* NiAl (Pm-3m), C atoms randomly occupying interstitial sites, concentration of 11.8 per 100 lattice sites, starting from the MLIP-selected site, no lattice vibrations, isotropic average: r2SCAN + Kubo-Greenwood on PBEsol geometries (remark: not checked against measurements; the interstitials may not be on their most stable site; another site could change it twofold or more; many interstitials left their starting site; many defects may have changed form on relaxing; a cell changed shape, which a film might not allow) ρ_res 155 micro-ohm cm, ratio of residual resistivity ρ0 to defect content 13 μΩ cm per % of sites
* Rh (Fm-3m), Si randomly substituted for Rh, concentration of 2.9 per 100 host sites, no thermal vibrations, isotropic average: r2SCAN + Kubo-Greenwood on PBEsol geometries (remark: not checked against measurements) ρ_res 10.1 micro-ohm cm, ratio of residual resistivity ρ0 to defect content 3.5 μΩ cm per % of sites
* ZrAl (Cmcm), atomic site-swapping disorder, chemical long-range order 0.75 on a scale from 0 for random to 1 for ordered, stationary atoms, mean over directions: PBEsol + Kubo-Greenwood (remark: not checked against measurements; a cell changed shape, which a film might not allow) ρ_res 162 micro-ohm cm
* Ni5Al3 (Cmmm), randomly placed Al atoms on Ni sites, 6.2 per 100 lattice sites, or 10% of the Ni sites, atoms at rest, averaged over directions: r2SCAN + Kubo-Greenwood on PBEsol geometries (remark: not checked against measurements; may be somewhat high, as the method gives the perfect crystal a resistivity too) ρ_res 46.1 micro-ohm cm, ratio of residual resistivity ρ0 to defect content 7.4 μΩ cm per % of sites
* Mo3Si (Pm-3n), randomly placed Mo atoms on Si sites, 6.2 per 100 lattice sites, or 25% of the Si sites, atoms at rest, averaged over directions: PBEsol + Kubo-Greenwood (remark: not checked against measurements) ρ_res 71.9 micro-ohm cm, ratio of residual resistivity ρ0 to defect content 12 μΩ cm per % of sites
* a-Rh65Al35, generated by the melt-quench method, ionic motion neglected: r2SCAN + Kubo-Greenwood on PBEsol geometries (remark: this method missed its lab check on glasses; a learned potential made the glass) electrical resistivity in the T → 0 limit 138 micro-ohm cm
* PtSi (Pnma), random vacancies on the Pt sublattice, Pt-site fraction 12%, overall site fraction 6.0/100, no phonons, direction-averaged: LDA + Kubo-Greenwood on PBEsol geometries (remark: not checked against measurements; the perfect host distorts too; part may come from the host's own distortion) ρ_res 139 micro-ohm cm, ratio of residual resistivity ρ0 to defect content 23 μΩ cm per % of sites
* TiSi2 (Fddd), randomly placed Ti vacancies, 2.9 per 100 lattice sites, or 9% of the Ti sites, atoms at rest, averaged over directions: PBEsol + Kubo-Greenwood (remark: not checked against measurements) ρ_res 77.2 micro-ohm cm, ratio of residual resistivity ρ0 to defect content 27 μΩ cm per % of sites